1. monoclinic RhSc3B2 (space group Cm): r2SCAN formation energy -0.76 eV per atom